Computed values

At the r2SCAN+rVV10 level, Cd-doped wurtzite ZnO with Cd on 8.33% of cation sites ((0001) monodomain film, in-plane biaxial strain +2%, a single quasi-random Zn44Cd4O48 configuration) (remark: not checked against measurements) shows a piezoelectric coefficient e33 of 1.69 C/m², a piezoelectric coefficient e31 of -0.52 C/m², a piezoelectric coefficient e15 of -0.45 C/m² and a thin-film piezoelectric stress constant e31,f (clamped) of -1.62 C/m².
According to optB86b-vdW on r2SCAN geometries, Sb diffusion via vacancies in hexagonal NbN (space group P-6m2, no. 187) (Nb-substitutional, in a pair with V_Nb, rich limits at Δμ_i = 0 or zero vacancy formation energy, whichever is reached first, without other compounds) (remark: the same calculation in r2SCAN missed its lab check; diffusion in real samples may be far faster) has an E_a for diffusion, equilibrium c_v, Nb-rich of 6.41 eV and an E_a for diffusion, equilibrium c_v, N-rich of 3.74 eV.
According to DFT-r2SCAN, a free-standing (01-11) nanofilm (thickness 0.7 nm) of trigonal Ta2N (space group P-3m1, no. 164) (9-atomic-layer slab, both surfaces Ta-terminated, unrelaxed spacing of 0.18 Å to the subsurface N layer, T = 300 K, transport along [2-1-10]) (remark: not checked against measurements) has a width-normalized ballistic conductance at ΔE_F = -0.2 eV of 3.62 G₀/nm, a width-normalized ballistic conductance at ΔE_F = -0.1 eV of 4.25 G₀/nm, a width-normalized ballistic conductance at ΔE_F = +0.1 eV of 3.84 G₀/nm and a width-normalized ballistic conductance at ΔE_F = +0.2 eV of 3.75 G₀/nm.
At the rev-vdW-DF2//r2SCAN+rVV10 level, the reaction O-H* + InMe3 → O-InMe2* + CH4 (first ligand exchange) on hydroxylated bixbyite Y2O3(111), with 3.1 bridging OH per nm² (1.94 nm² cell) (remark: not checked against measurements) shows an energy of adsorption before reaction, with negative values for bound states of -1.57 eV, a reaction energy from separated reactants to separated products of -1.49 eV, an energy change from separated reactants to products still adsorbed on the surface of -1.66 eV and an energy of desorption of the gaseous product of 0.17 eV.
At the r2SCAN+rVV10 level, tetragonal (P42/nmc) Hf0.5Zr0.5O2 with Si on 3.12% of the cation sites and Ce on 3.12% of the cation sites (stress-free, one quasi-random Hf15Zr15SiCeO64 cell) (remark: the tetragonal cell is distorted, and is tetragonal only on average) shows an effective coordination number of silicon of 4.0, a mean bond length of silicon atoms of 1.666 Å, an effective coordination number of hafnium of 6.5, a mean bond length of hafnium atoms of 2.128 Å, an effective coordination number of zirconium of 6.5 and a mean bond length of zirconium atoms of 2.143 Å.
According to DFT-HSE06, the (C_N + Si_Al) complex in wurtzite AlN (charge +1, spin 1/2, about Cs symmetry, nucleus: C with 1 Si at 1.82 Å and 3 Al at 1.99 to 2.11 Å, part of the defect and with the most spin) has a smallest-magnitude principal value of the ¹³C hyperfine tensor of -28.4 MHz, a ¹³C hyperfine principal value A_2 (intermediate in magnitude) of -29.1 MHz, a principal ¹³C hyperfine coupling constant of largest magnitude of 136 MHz and a part of the ¹³C hyperfine constant a_iso due to core-electron spin polarization of -61.3 MHz.
At the PBEsol ΔSCF on r2SCAN+rVV10 geometries level, a C atom (bonded to H and 2 C, and to Ru of the surface; one of 4 alike) of intact adsorbed CpH on clean (0001) surface of ruthenium (coverage 0.99 × 10¹⁴ cm⁻²) (remark: not checked against measurements) shows a core-level C 1s binding-energy shift (relative to C bonded to H and 2 C in gaseous CpH, a mean over 4 such atoms, after adding the adsorbate-free surface's work function) of -0.99 eV.
According to r2SCAN-D4//ωB97X-D3(BJ), the gas-phase ion-pair formation e⁻ + LaH(iPr)2 → La(iPr)2⁺ + H⁻ + e⁻ (remark: not checked against measurements) has a thermodynamic energy threshold E_thr at 0 K of 6.56 eV.
According to rev-vdW-DF2, atomic I adsorbed on Si-terminated NbSi2(10-12) precovered with 5.2 I per nm² (1.53 nm² cell) has a q_Bader(ads) of -0.44 e, a ΔWF on adsorption of 0.13 eV and a highest harmonic wavenumber of the adsorbate of 121 cm-1.
According to harmonic transition-state theory on r2SCAN+rVV10//rev-vdW-DF2, the surface reaction SiF(CH3)3_ads → Si(CH3)3_ads + F_ads on single-crystal Pt(111) (remark: the same calculation in rev-vdW-DF2 missed its lab check on barriers) has a log10 of the forward rate coefficient in s⁻¹ at 200 °C of -1.9, a log10 of the forward rate coefficient in s⁻¹ at 300 °C of 0.6, a log10 of the forward rate coefficient in s⁻¹ at 400 °C of 2.3, a log10 of the reverse rate constant in s⁻¹ at 300 °C, per site at unit coverages of 9.3 and a log10 of the reaction probability per gas-surface collision at 300 °C of -9.6.
According to r2SCAN+rVV10, a bilayer of PtSSe (S-Pt-Se from the bottom) on PtSe2 sliding from AbC AbC to AbC BcA stacking (sites lettered from the bottom, anions in capitals, strained to a common lattice) (remark: not checked against measurements) has a lattice constant of 3.646 Å, a biaxial lattice strain on PtSe2 of -1.12 %, a (a − a_0)/a_0 of the PtSSe (S-Pt-Se from the bottom) layer under biaxial strain of 1.09 %, a magnitude of ΔV across a lone PtSSe layer on this lattice of 0.736 V, a change in the electrostatic potential offset (upper vacuum plateau minus lower) of 79.1 mV and a switchable 2D sheet polarization (half the size of the change in dipole per area normal to the plane) of 0.350 pC/m.
At the DFT-HSE06 level, O at a regular Si–Si bond near the interface of SiO2 on relaxed (unstrained) Si0.25Ge0.75(001) (0.7 angstroms inside the Si0.25Ge0.75 from interface 2) (remark: one site in one model; not checked against measurements) shows a dissociation energy for release of a free O atom, defect charge q = 0 in both initial and final states of 6.80 eV, a binding energy of O in the p-type limit (E_F at the Si0.25Ge0.75 VBM, free-atom reference, positive if bound) of 6.80 eV, a binding energy with respect to free atomic oxygen for a mid-gap Fermi level in Si0.25Ge0.75 (positive means favourable) of 6.80 eV and an oxygen binding energy referenced to the isolated atom in the n-type limit (Fermi energy at the CBM of Si0.25Ge0.75, positive if favorable) of 6.80 eV.
At the HSE06 (relaxed in HSE06) level, F_O in a-InGaZnO4 (cooling rate 3 K/ps) (remark: a learned potential made the glass; not checked against measurements; a lower hop is often missed; one hop doesn't show how mobile it is) shows a spread (standard deviation) across sites of the lowest one-hop diffusion barrier of F, charge +1 of 0.70 eV.
According to DFT-r2SCAN, an O atom (bonded to 1 In and 3 Zn; 2.69 Å from the defect) at an O vacancy (charge +2; the missing O was bonded to 1 In and 3 Zn; nearest metals Zn at 2.3 Å, Zn at 2.3 Å, Zn at 2.5 Å, In at 2.5 Å and Zn at 3.1 Å) in amorphous In-Zn oxide (In:Zn = 1:3) (remark: not checked against measurements; a learned potential made the glass; includes a lasting rearrangement of the glass; without the cell's charged background, about 0.2 eV higher per unit of positive charge; with the core hole its sign may differ) has an initial-state ΔBE(O 1s) vs. the O mean in the defect-free film of 0.43 eV and an O 1s binding energy shift in the initial-state approximation, relative to the same atom without the defect of 0.45 eV.
According to DFT-r2SCAN, Al_i at the core of the undissociated screw dislocation in cubic Si (space group Fd-3m, no. 227) (Burgers vector 1/2⟨110⟩, line along ⟨110⟩, core structure: glide set, reconstructed with a double period, one defect per 15.4 Å of line) (remark: this method missed its lab check) has an E_b to the dislocation (E_b > 0 attractive), E_F − E_VBM = 0.21 eV of 1.16 eV and an E_b to the dislocation (E_b > 0 attractive), E_F − E_VBM = 0.57 eV of 1.68 eV.
At the HISS level, V_Si near the interface of HfO2-capped SiO2 on Si0.75Ge0.25(001) strained to Si (IF 4, lower (001) Si0.75Ge0.25 face against SiO2, depth 4.5 Å in Si0.75Ge0.25, NN: 1 Ge, 3 Si) (remark: one site in one model; one charge is only metastable; includes a wider rearrangement of the stack; not converged with the cell's size; the same calculation in HSE06 missed its lab check) shows a defect transition level (+2/+1) above E_V of Si0.75Ge0.25 of -0.30 eV.